Calculated properties

According to r²SCAN, YTlSSe (P-6m2) (-3.6% uniaxial strain along [0001]) has a lowest optical-branch frequency at the BZ center (negative for an imaginary mode) of 37.33 cm^-1, an average ε∞ of 6.971, an orientationally averaged refractive index in the long-wavelength limit of 2.640 and a ne − no of 0.091. According to PET-OMAD-S+D3(BJ) (machine-learned potential), ordered InAs0.8Sb0.2 (I-4m2) has a lowest optical-branch frequency at the BZ center (negative for an imaginary mode) of 34.70 cm^-1. At the r²SCAN level, Ba4Zn3HgAs4 (P1) (on the lattice of Ca4Zn3HgAs4) shows a lowest optical-branch frequency at the BZ center (negative for an imaginary mode) of 39.39 cm^-1. At the LDA level, Rb2SCl6 (Fm-3m) shows a lowest optical-branch frequency at the BZ center (negative for an imaginary mode) of 64.71 cm^-1, an average ε∞ of 4.290, an orientationally averaged refractive index in the long-wavelength limit of 2.071 and a ne − no of 0.000. According to r²SCAN, Al3P2Sb (I-4m2) has a lowest optical-branch frequency at the BZ center (negative for an imaginary mode) of 90.62 cm^-1, a direction-averaged lattice contribution to the thermal conductivity at 300 K of 35.05 W/m-K, a phonon thermal conductivity κph in the plane normal to c at 300 K of 41.09 W/m-K and an isotopically pure lattice thermal conductivity κ_pure at 300 K, averaged over x, y and z of 35.61 W/m-K. At the SevenNet-l3i5 (machine-learned potential) level, BaWF6 (Fm-3m) (-2% uniaxial strain along [001]) shows a lowest optical-branch frequency at the BZ center (negative for an imaginary mode) of -44.79 cm^-1. According to BLYP, KBrF2 (P63/mmc) has a lowest optical-branch frequency at the BZ center (negative for an imaginary mode) of 15.01 cm^-1. According to PET-OMAD-S (machine-learned potential), TaTiVSi6 (Fmm2) has a lowest optical-branch frequency at the BZ center (negative for an imaginary mode) of 101.4 cm^-1. At the SevenNet-0 (machine-learned potential) level, MnP-type platinum monogermanide shows a lowest optical-branch frequency at the BZ center (negative for an imaginary mode) of 15.07 cm^-1. At the PET-MAD-S 1.6 (machine-learned potential) level, In5P3AsSb (Cm) (+0.75% biaxial strain in the (001) plane) shows a lowest optical-branch frequency at the BZ center (negative for an imaginary mode) of 46.18 cm^-1. At the PBEsol level, RbC2N2Br (C2/m) shows a lowest optical-branch frequency at the BZ center (negative for an imaginary mode) of -94.32 cm^-1, an average ε∞ of 2.268 and an orientationally averaged refractive index in the long-wavelength limit of 1.506. According to HSE06, Ba2Cu2STeSe (Cm) (+2% biaxial strain in the (001) plane, other dimensions held) has a lowest optical-branch frequency at the BZ center (negative for an imaginary mode) of 45.05 cm^-1. According to MACE-MPA-0 (machine-learned potential), L10 NiFe (+3.6% shear strain between [001] and [100]) has a lowest optical-branch frequency at the BZ center (negative for an imaginary mode) of 163.8 cm^-1. According to HSE06, Zn2GaAl2 (P-3m1) has a lowest optical-branch frequency at the BZ center (negative for an imaginary mode) of 87.25 cm^-1. According to PET-MAD-S 1.6 (machine-learned potential), lithium aluminum disulfide (R-3m) has a lowest optical-branch frequency at the BZ center (negative for an imaginary mode) of 180.0 cm^-1. At the PBEsol level, ordered Mg0.25Cd0.75Te (Pmm2) (+3.6% shear strain between [001] and [010]) shows a lowest optical-branch frequency at the BZ center (negative for an imaginary mode) of 32.49 cm^-1.